Simulation summary

| Compound | Space group | Case | Theory | Result |
|---|---|---|---|---|
| 2H-MoTe2 | P63/mmc | - | r2SCAN+D4 | shear modulus G 28 GPa; Young's modulus (Y) 67 GPa |
| Rb2Si4O9 | P63/m | - | r2SCAN | electronic dielectric constant 2.69; minimum optical phonon frequency at q = 0 83 cm-1; ω_max(Γ) with LO–TO splitting 1207 cm-1 |
| Be3Ga4AlSi3BN12 | Pc | - | a calculation of effective masses (r2SCAN on HSE06's structure, without spin-orbit coupling) | energy of the lowest opposite-spin conduction state above the conduction band minimum 0.00 eV; CB to CB+1 separation ΔE at the CBM k-point 0.76 eV; smallest separation ΔE_min to the next band for near-edge hole states 0.00 eV; lowest hole effective mass in any crystal direction 0.86 m_e; mh* along the heaviest direction 3.47 m_e; depth of the highest opposite-spin valence state below the valence band maximum 0.00 eV |
| calcium lanthanum palladium boride (CaLaPd6B) | No. 216 | (110) face | r2SCAN | γ_surf 1.39 J m-2 |
| lithium gallium carbide (Li7Ga3C18) | No. 156 | - | r2SCAN+rVV10 | net magnetization 0.00 μB per atom |
| Cs2Cd2Te2S | No. 12 | - | r2SCAN+rVV10 | ΔHf -1.01 eV per atom |
| TiVGe | P4/nmm | (001) surface | r2SCAN | γ_surf 1.99 J m-2 |
| Ti6AgHg intermetallic | No. 200 | - | r2SCAN+rVV10 | shear modulus G 69 GPa; Young's modulus (Y) 176 GPa |
| PtSbAs | No. 61 | - | HSE06 | computed direct gap Eg^dir 0.57 eV; computed energy gap including spin-orbit interaction 0.26 eV |
| barium hafnium vanadium oxide (BaHf3V8O24) | No. 2 | element: V | PBEsol+U+V (U and V by linear response) | energy gap at the PBEsol+U+V level 3.15 eV |
| scheelite-type sodium perrhenate | - | - | r2SCAN | computed band gap Eg 4.07 eV |
| sodium bismuth indium sulfide (Na2BiInS4) | No. 13 | - | r2SCAN+rVV10 | V/N 22.1 A^3/atom |